compound	symmetry	case	theory	remark	result
SiC	F-43m	under uniaxial tension along [210], all other stress components relaxed	r2SCAN meta-GGA	-	true stress at 15% elongation 50.3 GPa; true stress at 17.5% elongation 54.7 GPa; true stress at 20% elongation 58.0 GPa; true stress at 22.5% elongation 60.0 GPa; true stress at 25% elongation 61.0 GPa; true stress at 27.5% elongation 61.4 GPa
W	Im-3m	ordered alloy with Pb substituting for 1 of 16 W atoms, W15Pb (Pm-3m), neutral cell, [100] uniaxial tension with lateral and shear stresses relaxed	DFT (PBEsol)	-	true stress at 1% elongation 3.25 GPa; true stress at 2.5% elongation 7.68 GPa; true stress at 5% elongation 13.7 GPa; true stress at 7.5% elongation 18.1 GPa; true stress at 10% elongation 20.2 GPa; true stress at 12.5% elongation 20.6 GPa
InP	F-43m	ordered alloy with Y substituting for 1 of 8 In atoms, electrically neutral F-43m cell of In7YP8, tensile test along [111], fully relaxed apart from the imposed strain	DFT (PBEsol)	-	true stress at 15% elongation 10.6 GPa; true stress at 16% elongation 10.7 GPa; true stress at 17.5% elongation 10.5 GPa; true stress at 20% elongation 7.70 GPa
InAs	F-43m	under uniaxial strain perpendicular to (100), in-plane lattice parameters fixed	DFT (PBEsol)	-	true stress at 1.2% elongation 0.93 GPa; true stress at 3% elongation 2.28 GPa; true stress at 6% elongation 4.38 GPa; true stress at 9% elongation 6.29 GPa; true stress at 12% elongation 8.01 GPa; true stress at 15% elongation 9.54 GPa
Co	Fm-3m	in tension along [111], other stresses relaxed	RPBE	past the first instability in PBEsol	true stress at 12.5% elongation 27.2 GPa; true stress at 15% elongation 29.5 GPa; true stress at 17.5% elongation 31.1 GPa; true stress at 20% elongation 32.0 GPa; true stress at 22.5% elongation 32.4 GPa; true stress at 25% elongation 32.6 GPa
Ru	P63/mmc	ordered alloy with Li substituting for 1 of 16 Ru atoms, electrically neutral P-6m2 cell of Ru15Li, tensile test along [0001], fully relaxed apart from the imposed strain	RPBE	-	true stress at 1% elongation 4.26 GPa; true stress at 2.5% elongation 10.1 GPa; true stress at 5% elongation 18.3 GPa; true stress at 7.5% elongation 23.9 GPa; true stress at 10% elongation 26.6 GPa; true stress at 12.5% elongation 27.7 GPa
Al3Sc	Pm-3m	L12 structure, under a constant hydrostatic tension of 2 GPa, in tension along [111], other stresses relaxed, stress and strain counted from the hydrostatic state	RPBE	-	true stress at 1% elongation 1.43 GPa; true stress at 2.5% elongation 3.33 GPa; true stress at 5% elongation 5.91 GPa; true stress at 7.5% elongation 7.90 GPa; true stress at 10% elongation 9.44 GPa; true stress at 12.5% elongation 10.5 GPa
ZnO	P63mc	wurtzite phase, tensile loading along [0001] at a fixed pressure of −2 GPa, remaining stresses relaxed, stress and strain measured from the hydrostatically loaded crystal	DFT (PBEsol)	-	true stress at 15% elongation 23.8 GPa; true stress at 15.6% elongation 23.8 GPa; true stress at 15.9% elongation 23.8 GPa; true stress at 16.2% elongation 22.9 GPa; true stress at 17.5% elongation 3.32 GPa
InN	P63mc	wurtzite phase, under uniaxial tensile stress in the [2-1-10] direction	RPBE	-	true stress at 1% elongation 1.43 GPa; true stress at 2.5% elongation 3.47 GPa; true stress at 5% elongation 6.67 GPa; true stress at 7.5% elongation 9.58 GPa; true stress at 10% elongation 12.1 GPa; true stress at 12.5% elongation 14.3 GPa
BAs	F-43m	[111] tensile test at a constant confining pressure of 4 GPa, other stresses relaxed, stress and strain measured from the hydrostatically compressed state	DFT (PBEsol)	-	true stress at 15% elongation 33.5 GPa; true stress at 16.6% elongation 33.9 GPa; true stress at 17.5% elongation 33.9 GPa; true stress at 18.8% elongation 33.1 GPa; true stress at 20% elongation 31.5 GPa
Al2Pt	Fm-3m	CaF2 prototype, tensile axis ∥ [210], all other σij = 0	RPBE	past the first instability in r2SCAN	true stress at 10% elongation 9.35 GPa; true stress at 12.5% elongation 11.4 GPa; true stress at 15% elongation 13.5 GPa; true stress at 17.5% elongation 15.6 GPa; true stress at 20% elongation 17.7 GPa; true stress at 22.5% elongation 19.4 GPa
AlAs	F-43m	[100] tensile test at a constant confining pressure of 4 GPa, other stresses relaxed, stress and strain measured from the hydrostatically compressed state	r2SCAN meta-GGA	past the first instability in r2SCAN	true stress at 27.5% elongation 28.1 GPa; true stress at 30% elongation 29.2 GPa; true stress at 32.5% elongation 29.6 GPa; true stress at 35% elongation 28.9 GPa